Calculated properties

Q: What does r²SCAN on r²SCAN+rVV10 geometries give for a surface Ga atom (bonded to 5 O, and to O of the adsorbate; 1.8 Å below the adsorbate-free surface's top heavy atom) beside the adsorbed product of the step O-GaEt2* + H2O → O-GaEt(OH)* + C2H6 (earlier: GaEt3 binds at O-H and loses Et as C2H6) on hydroxyl-covered β-Ga₂O₃(010) slab with 5.8 terminal and 5.8 bridging OH per nm² of surface (surface coverage 0.73 nm⁻²) (remark: the product may have lower forms)?
A: The ground-state partial charge on Ga from Bader analysis is 2.00 e and the final-state partial charge on Ga from Bader analysis, including the charge of the core hole is 2.41 e.

Task: estimate the r²SCAN result for vacancy-mediated Ga diffusion in niobium nitride NbN in P6̄m2, #187 (on the Nb sublattice, in a pair with one Nb vacancy).
Answer: QTAIM (Bader) net atomic charge of Ga at the saddle point 1.10 e, Ga magnetic moment at the saddle point 0.01 μB, relaxation volume at the saddle point -1.4 Å^3, minimum Ga-N distance at the transition state 2.17 Å and minimum Ga-Nb distance at the transition state 2.66 Å